First-principles data

gas-phase reaction BCl2(OPh) → BCl2 + OPh
functional: a collision-limit estimate on PBE0-D3(BJ)
remark: not checked against measurements
log10 of the upper limit to the high-pressure-limit rate constant (s⁻¹) at 200 °C: -31.8
log10 of the upper limit to the high-pressure-limit rate constant (s⁻¹) at 300 °C: -22.9
log10 of the upper limit to the high-pressure-limit rate constant (s⁻¹) at 400 °C: -16.6

diamond cubic Si, nearest-neighbor V_Si–S_Si pair, charge -1, spin 1/2, about Cs symmetry, nucleus: S with 3 Si at 2.31 Å, part of the defect, 3.76 Å from the atom with the most spin
functional: DD-PBE0 on HSE06 geometries
remark: sensitive to the k-mesh; rough, as it's sensitive to the k-mesh; the isotropic part lacks core polarization
A_iso(³³S): -2.66 MHz
dipolar part T of the ³³S hyperfine tensor (A∥ = A_iso + 2T): 0.32 MHz